First-principles data

r²SCAN run on EuB8O7N4 (P1, no. 1) finished: formation energy from the elements = -2.17 eV atom⁻¹
r²SCAN run on Th-Pd-Sn compound ThPdSn (R3m, no. 160) finished: formation energy from the elements = -0.91 eV atom⁻¹
GGA-PBE run on LuAuO2 (P63/mmc) finished: formation energy from the elements = -2.19 eV atom⁻¹
GGA-PBE run on Gd-Mg-Ag compound GdMgAg (P-62m, no. 189) finished: formation energy from the elements = -0.28 eV atom⁻¹
GGA-PBE run on half-Heusler BiPdEr finished: formation energy from the elements = -0.93 eV atom⁻¹
r²SCAN run on Ba-Au-Sn compound BaAuSn (Pnma, no. 62) finished: formation energy from the elements = -0.75 eV atom⁻¹
r2SCAN+U run on CaSc2O4 (Fd-3m) finished: formation energy from the elements = -3.75 eV atom⁻¹
r2SCAN+U run on FeVF4 (P21/c) finished: formation energy from the elements = -2.77 eV atom⁻¹
GGA-PBE run on K3Bi4As3 (P-3) finished: formation energy from the elements = -0.22 eV atom⁻¹
HSE run on boron trioxide (B2O3) (R32, no. 155) finished: formation energy from the elements = -2.46 eV atom⁻¹; vs expt.: B2O3 (hexagonal, P3121): formation enthalpy -1273.5 kJ/mol (298 K)
r2SCAN+U run on Pb2FeIF6 (P321) finished: formation energy from the elements = -2.12 eV atom⁻¹
r2SCAN+rVV10 run on calcium europium bismuth oxide (Ca2Eu2Bi2O) (I4/mmm, no. 139) finished: formation energy from the elements = -1.77 eV atom⁻¹
r²SCAN run on silver hexacyanocobaltate(III) (Ag3Co(CN)6) (C2/m, no. 12) finished: formation energy from the elements = 0.38 eV atom⁻¹
r²SCAN run on Rb2EuC2O6 (R-3m, no. 166) finished: formation energy from the elements = -2.11 eV atom⁻¹
r²SCAN run on potassium rhenium hydride (K3ReH6) (Fm-3m, no. 225) finished: formation energy from the elements = -0.14 eV atom⁻¹
GGA-PBE run on barium manganese chromium fluoride (BaMnCrF7) (Imma, no. 74) finished: formation energy from the elements = -2.90 eV atom⁻¹